| compound | system | method | remark | ΔBE(Cl 2p3/2) vs. Cl bonded to H in HCl(g) (adsorbate-free surface work function Φ added) [eV] | Cl 2p3/2 BE shift, initial-state part (adsorbate-free surface WF added, reference: Cl bonded to H in gas-phase HCl) [eV] | electronic relaxation part of the work-function-corrected chlorine 2p3/2 XPS shift vs. Cl attached to H in HCl vapour (Φ of the adsorbate-free surface added) [eV] |
|---|---|---|---|---|---|---|
| bare Cu(100) slab | Cl atom (in Cl4W; bonded to W, and to Cu of the surface; one of 4 alike) of the adsorbed product of the step WCl5 → WCl4* + Cl*, coverage = 0.99/nm2 | r²SCAN ΔSCF on r²SCAN+rVV10 geometries | not checked against measurements; may be in another magnetic state; the product may have lower forms | -4.60 | 0.24 | -4.84 |